First-principles data

HSE06 hybrid DFT predicts that the Ti-W-In compound Ti3WIn2 (space group P4/mmm, tetragonal) has a calculated bandgap of 0.00 eV.
LAK gives AsB3Bi3Ga (space group Cm, monoclinic) (remark: doubtful: the gap is so narrow that the bands may be crossed or inverted) a calculated bandgap of 0.13 eV.